First-principles data

According to r2SCAN+rVV10, Pb substituting for Al in Ga3AlP4 (C2221) (1 in 8) has a substitution energy of 3.02 eV.
According to BEEF-vdW, a Zn dopant on an Au site in Sr2Au (I4/mcm) (1 in 8) (remark: doubtful: it includes the strain energy of another functional's geometry) has a substitution energy of 1.21 eV.
At the SCAN+rVV10 level, a Pd dopant on a vanadium site in Cu3Au-type VIr3 (1 in 8) (remark: doubtful: it includes the strain energy of another functional's geometry) shows a substitution energy of 3.46 eV.
At the HSE06 level, Ba substituting for Sr in SrGaSi (I41md) (1 in 10) shows a substitution energy of 0.17 eV.
According to r2SCAN+SOC, a Pb dopant on a Na site in KNa2Au3As2 (R-3m) (1 in 8) has a substitution energy of 1.78 eV.
According to PET-OMat-S (machine-learned potential), a Bi dopant on a Ti site in B11 TiAg (P4/nmm) (1 in 16) has a substitution energy of 0.71 eV.
According to r2SCAN+rVV10, a C dopant on a N site in Ti3ZnN (Cmcm) (1 in 6) has a substitution energy of 2.16 eV.
At the HSE06 level, a Ta dopant on a Ti site in TiIrZn2 (F-43m) (1 in 8) shows a substitution energy of 0.54 eV.
At the r2SCAN level, an Al dopant on a Cd site in BeCdGe2As4 (I-4) (1 in 5) shows a substitution energy of -0.20 eV.
According to MACE-MPA-0 (machine-learned potential), a Sb dopant on a Si site (site 2 of 2) in Ti2Si2MoC5 (R3m) (1 in 8) has a substitution energy of 1.78 eV.
According to r2SCAN+SOC, a Bi dopant on a Sb site (next to 1 Al and 3 In) in InAlPSb (P3m1) (1 in 18) has a substitution energy of 0.63 eV.
According to rVV10, an Y dopant on a Zr site (site 1 of 3) in Zr3SSe5 (P3m1) (1 in 12) (remark: doubtful) has a substitution energy of -0.22 eV.
At the SCAN level, Mg substituting for Ti (13-fold site) in ZrTi3Ru2 (P4/mmm) (1 in 12) (remark: doubtful: it includes the strain energy of another functional's geometry) shows a substitution energy of 0.76 eV.
At the vdW-DF-cx level, Nb substituting for Rh in VRh (P4/mmm) (1 in 16) (remark: doubtful: it includes the strain energy of another functional's geometry) shows a substitution energy of 1.21 eV.
At the HSE06 level, a Ta dopant on an Ag site in φ-AgIn2 (1 in 8) (remark: doubtful: it includes the strain energy of another functional's geometry) shows a substitution energy of 1.61 eV.
According to SevenNet-l3i5 (machine-learned potential), an Al dopant on a Zn site in HfIr2Zn (Fm-3m) (1 in 8) has a substitution energy of -0.93 eV.
According to r2SCAN, Li substituting for Ir in Cr3Ir (Pm-3n) (1 in 8) has a substitution energy of 2.03 eV.
At the MACE-MPA-0 (machine-learned potential) level, a Ge dopant on a Ga site in In3Ga2As3Sb2 (F222) (1 in 6) shows a substitution energy of 0.92 eV.
According to MACE-MPA-0 (machine-learned potential), a Bi dopant on a Ti site in anatase titanium dioxide (I4_1/amd) (1 in 10) has a substitution energy of 6.86 eV.
At the r2SCAN+SOC level, a Ba dopant on a La site in lanthanum cuprate (Cmce) (1 in 8) (remark: doubtful: it includes the strain energy of another functional's geometry) shows a substitution energy of 2.44 eV.
According to OFR2, Pb substituting for Ga (next to 3 Pd, 2 Pt and 6 Ti) in Ti2PtPdGa2 (P-6m2) (1 in 12) (remark: doubtful: it includes the strain energy of another functional's geometry) has a substitution energy of 1.55 eV.
According to r2SCAN, an As dopant on a Ge site (next to 1 Ga and 2 Ge) in Ca3Ga2Ge4 (C2/m) (1 in 12) has a substitution energy of -0.14 eV.
According to r2SCAN-L, a Bi dopant on a Ta site (6-fold site) in epsilon-tantalum nitride (P-62m) (1 in 18) (remark: doubtful: it includes the strain energy of another functional's geometry) has a substitution energy of 7.30 eV.
At the PET-MAD-S 1.6 (machine-learned potential) level, a P dopant on a Se site (site 4 of 4) in Pb5Sn2Se7 (C2/m) (1 in 14) shows a substitution energy of 1.35 eV.
According to r2SCAN, Y substituting for Sr (site 1 of 2) in Ba7Sr4Ca (P-3m1) (1 in 16) (remark: doubtful: the cells may be in different spin or electronic states, so their differences needn't come from the stated change) has a substitution energy of -0.28 eV.
At the PBEsol level, a Lu dopant on a Nb site in L12 NbRu3 (1 in 8) (remark: doubtful) shows a substitution energy of 1.00 eV.
According to r2SCAN, a Bi dopant on a Sn site (next to 4 In, 6 Mg and 2 Sn) in Mg3In2Sn3 (P-1) (1 in 12) (remark: doubtful: it relaxed to a cell whose proportions differ from the given one's by over 8%) has a substitution energy of 0.01 eV.
At the MACE-MPA-0+D3(BJ) (machine-learned potential) level, P substituting for C (site 4 of 5) in GeC (P3m1) (1 in 15) shows a substitution energy of 0.26 eV.
According to BEEF-vdW, B substituting for Al (9-fold site) in RuAl3 (P42/mnm) (1 in 24) (remark: doubtful: it includes the strain energy of another functional's geometry) has a substitution energy of 2.11 eV.
At the SevenNet-l3i5 (machine-learned potential) level, an Au dopant on a Pd site in Ca2PtPdSn4 (Amm2) (1 in 4) (remark: doubtful: it relaxed to a cell whose proportions differ from the given one's by over 8%) shows a substitution energy of 0.61 eV.
At the PBEsol level, an In dopant on an Al site in Ba2Pd6AlAs (R-3m) (1 in 4) shows a substitution energy of 0.75 eV.
According to r2SCAN, a Cl dopant on a S site in ordered GeS0.25Se0.75 (P2_1) (1 in 4) (remark: doubtful: it includes the strain energy of another functional's geometry) has a substitution energy of 0.58 eV.